DFT results

According to r2SCAN, Sr4GaON3 [Pbca] has an energy separation ΔE to the next valence band of 0.00 eV.